According to PBEsol on HSE06 geometries, the Hf_Al-Ge_Al associate in AlN (charge -1, spin 1/2, about Cs symmetry, nucleus: Al with 4 N at 1.87 to 1.90 Å, 3.01 Å from the atom with the most spin, mean of 2 alike) has a quadrupole coupling eQVzz/h of ²⁷Al of -2.95 MHz and a net spin on the atom (in its Voronoi cell) of 0.034 electrons. According to r²SCAN on HSE06 geometries, C on O's site next to Ca on Al's site in alpha-Al2O3 (R-3c) (charge -1, spin 1, about C1 symmetry, nucleus: Al with 5 O at 1.85 to 1.98 Å and 1 C at 2.08 Å, 2.08 Å from the atom with the most spin) has a quadrupole coupling eQVzz/h of ²⁷Al of -3.51 MHz and a net spin on the atom (in its Voronoi cell) of 0.058 electrons.